Crystal, Space group, Theory, Remark, Mixing energy relative to Pt3Ge and Pt3Si in the I4/mcm structure [meV atom⁻¹]
Pt6SiGe, I-42m, AM05, doubtful: it includes the strain energy of another functional's geometry, 3.226